Within transition-state theory on r2SCAN+rVV10, bis(acetylacetonato)dioxomolybdenum adsorbed on amorphous MoO3 with 4.1 OH per nm² (a model of molybdenum's native oxide) (1.46 nm² cell, gas at 10 Pa) (remark: not checked against measurements; one patch of a glass that a learned potential made) is found to have a log10 of the equilibrium fractional coverage by the intact molecule at 250 °C, ignoring reactions of 0.0.
(cyclopentadienyl)tris(dimethylamido)hafnium adsorbed on a full inhibitor layer of benzotriazole (bound by benzotriazole → C6H4N3* + ½ H2; 4.7 per nm²), less one molecule per cell, on clean Cu(111) surface (cell footprint 1.48 nm², gas pressure set to 10 Pa) was studied in transition-state theory on optB88-vdW//r2SCAN+rVV10 (remark: not checked against measurements; with estimated vibrations), where its log10 of the equilibrium fractional coverage by the intact molecule at 250 °C, ignoring reactions equals -6.0.